Simulation summary

[r²SCAN+D3(BJ)] rhombohedral Sb2Te3, 2D slab, 2 layers (remark: doubtful): hole mass (harmonic mean over directions) = 4.728 m_e
[PBE+D3(BJ)] HfPtS4 (P2/m) (remark: doubtful: the cell's symmetry or starting geometry may have kept it from a lower structure): hole mass (harmonic mean over directions) = 0.572 m_e
[PBEsol+D3(BJ)] Ba3SrS6 (Imm2): hole mass (harmonic mean over directions) = 1.046 m_e, highest zone-centre vibration of the computed cell = 471.6 cm⁻¹
[GLLB-SC] WS2 (P6_3/mmc), 2D slab, 1 layer: hole mass (harmonic mean over directions) = 0.412 m_e
[PW91] ScInAlN3 (P3m1): hole mass (harmonic mean over directions) = 0.692 m_e
[GLLB-SC] Ge2TeSe (Pmc2_1), 2D slab, 1 layer: hole mass (harmonic mean over directions) = 0.209 m_e
[r2SCAN] InGa5P6 (Cm): hole mass (harmonic mean over directions) = 0.225 m_e
[PBEsol] Sc3InAlN5 (I4mm) (remark: doubtful: the gap is so narrow that the bands may be inverted): hole mass (harmonic mean over directions) = 0.331 m_e
[PBEsol] HfZrTiSiO8 (I-4m2): hole mass (harmonic mean over directions) = 4.414 m_e
[PBEsol+D3] Ga6AsP3Sb2 (P1): hole mass (harmonic mean over directions) = 0.106 m_e, energy of mixing from Ga3As2Sb and Ga3P2Sb in the Imm2 structure = 1.587 meV/atom
[rev-vdW-DF2] Cu2WS2Se2 (Fmm2): hole mass (harmonic mean over directions) = 0.682 m_e
[PBE] TaNbN2 (C2): hole mass (harmonic mean over directions) = 0.178 m_e
[rev-vdW-DF2] Mo2S3Se (P21/m), sheet, 2 layers: hole mass (harmonic mean over directions) = 1.462 m_e
[r²SCAN+D3(BJ)] In6Al4As8SbP (P1): hole mass (harmonic mean over directions) = 0.168 m_e
[r2SCAN] GaB5Sb2As4 (Cm): hole mass (harmonic mean over directions) = 0.238 m_e, energy of mixing from GaB5As6 and GaB5Sb6 in the Cm structure = 48.02 meV/atom
[PBEsol] TaNbO5 (P-1) (remark: doubtful): hole mass (harmonic mean over directions) = 4.120 m_e
[PBEsol] In3GaP4 (P-43m): hole mass (harmonic mean over directions) = 0.147 m_e, highest zone-centre vibration of the computed cell = 327.1 cm⁻¹, energy of mixing from GaP and InP in the F-43m structure = 16.01 meV/atom
[PBEsol+D3] Cs5AgSeS2 (Cm): hole mass (harmonic mean over directions) = 2.035 m_e
[PBEsol] Cs3RbH4 (Pm-3m): hole mass (harmonic mean over directions) = 0.569 m_e, shear modulus (Hill average) = 7.76 GPa, Young's modulus (Hill average) = 18.75 GPa, highest zone-centre vibration of the computed cell = 523.1 cm⁻¹, energy of mixing from RbH and CsH in the Fm-3m structure = 7.870 meV/atom, Poisson's ratio (Hill average) = 0.208
[PBEsol] CdHgZn2S4 (Cm): hole mass (harmonic mean over directions) = 0.305 m_e, shear modulus (Hill average) = 22.60 GPa, Young's modulus (Hill average) = 60.97 GPa, Poisson's ratio (Hill average) = 0.349, longitudinal speed of sound in a polycrystal = 4.248 km/s
[PBE+D3(BJ)] MoSeTe (R3m): hole mass (harmonic mean over directions) = 1.042 m_e
[LDA] BaPbSr2Hf4O12 (I4/mmm) (remark: doubtful): hole mass (harmonic mean over directions) = 1.411 m_e
[LDA] CuTe2Cl (P2_1/c), 2D slab, 1 layer: hole mass (harmonic mean over directions) = 0.751 m_e
[r²SCAN+D4] Cu2SO4 (Fddd), 2D slab, 3 layers: hole mass (harmonic mean over directions) = 6.020 m_e
[LDA] CuAlSSe (Cc): hole mass (harmonic mean over directions) = 0.453 m_e
[LDA] K6SO5 (P31m): hole mass (harmonic mean over directions) = 2.253 m_e
[PBE+D3(BJ)] trigonal Se (P3_221): hole mass (harmonic mean over directions) = 0.235 m_e [experiment: hole mass 1.4 m_e (trigonal, density-of-states)]
[PBE] Y4P2S3 (P-43m): hole mass (harmonic mean over directions) = 0.206 m_e, shear modulus (Hill average) = 9.86 GPa, Young's modulus (Hill average) = 27.68 GPa, elastic constant C11 = 73.54 GPa, elastic constant C12 = 34.72 GPa, elastic constant C44 = 6.04 GPa
[PBE] KAgLi2Ta2Nb2O12 (R3): hole mass (harmonic mean over directions) = 2.225 m_e
[PBE+D3(BJ)] Sn2SSe3 (Cm), 2D slab, 3 layers: hole mass (harmonic mean over directions) = 0.364 m_e
[rev-vdW-DF2] PtS2 (P-3m1), sheet, 1 layer (remark: doubtful): hole mass (harmonic mean over directions) = 1.883 m_e
[PBE] Pb2SSe (Cm): hole mass (harmonic mean over directions) = 0.403 m_e, shear modulus (Hill average) = 16.17 GPa, Young's modulus (Hill average) = 40.71 GPa, Poisson's ratio (Hill average) = 0.259, longitudinal speed of sound in a polycrystal = 2.620 km/s, transverse speed of sound in a polycrystal = 1.495 km/s